Calculated properties

α-cristobalite SiO2(101) with 4.9 single silanols per nm², N atom (in CH5InN; bonded to 2 H and In; accepting an H bond from O) of the adsorbed product of the step O-InMe2* + NH3 → O-InMe(NH2)* + CH4 (earlier: InMe3 binds at O-H and loses Me as CH4), coverage 0.61 per nm² by r2SCAN+rVV10 (remark: the product may have lower forms) -> smallest bond length d(N–H) 1.01 Å, longest N-H bond distance 1.02 Å, r(N-In) 2.10 Å, H···acceptor distance of the hydrogen bond accepted from O 1.60 Å, height h above the top non-H atom of the adsorbate-free slab 1.2 Å